Computed values

compound, space group, method, result
CsBeH3, C2/m, r²SCAN + spin-orbit coupling, energy separation of the spin-split valence bands 0.00 meV; valence-band spin-splitting constant 0.00 eV Å; spin splitting ΔCB 0.00 meV; conduction-band spin-splitting coefficient α 0.00 eV Å
C8H12ClN3O3S, P21, r²SCAN + spin-orbit coupling, energy separation of the spin-split valence bands 0.00 meV; spin splitting ΔCB 0.00 meV